Calculated properties

## interstitial H diffusion along the Σ3 (112)[1-10] symmetric tilt boundary of CsCl-type RuAl
r²SCAN results
remark: not checked against measurements
migration energy along [1-10]: 0.47 eV
migration energy along [11-1]: 0.51 eV
lowest-direction migration energy relative to bulk: 0.27 eV
migration barrier in the easiest direction minus the bulk's, plus the segregation energy: -0.01 eV